DFT results

Task: estimate the r2SCAN+rVV10 result for a free-standing (101) slab of tetragonal (P42/nmc) HfO2 with 5 cation layers (5 adsorbed H2O per face per 45 Å² surface unit cell, indices based on a 3.6 × 3.6 × 5.2 Å unit cell) (remark: not checked against measurements; the bare film is only metastable; it may have no barrier to the lower form; some molecules are loosely bound and turn easily; sensitive to the arrangement of H; only metastable).
Answer: ionization energy shift with respect to the bare film (referenced to the bulk band edge, average of both faces) -2.06 eV

Task: estimate the r2SCAN+rVV10 result for a free-standing (100) film of 6 cation layers cut from non-polar orthorhombic (Pbcn) Hf0.5Zr0.5O2 (indexed on a 4.9 × 5.7 × 5.2 Å cell, Hf and Zr in alternate planes, with 1 HF taken up on each face per 30 Å² cell) (remark: not checked against measurements; the bare film is only metastable; sensitive to the arrangement of H).
Answer: ionization energy shift with respect to the bare film (referenced to the bulk band edge, average of both faces) 0.32 eV

Q: What does r2SCAN+rVV10 give for an isolated slab with 6 metal-atom layers built from bulk ferroelectric Pca21 ZrO2 in the (101) orientation (polar along c, added OH⁻/H⁺ ion pairs at 1 per 37 Å² cell, anion on the positive face and cation on the negative) (remark: not checked against measurements; the bare film is only metastable; sensitive to the arrangement of H)?
A: The ionization energy shift with respect to the bare film (referenced to the bulk band edge, average of both faces) is -0.30 eV.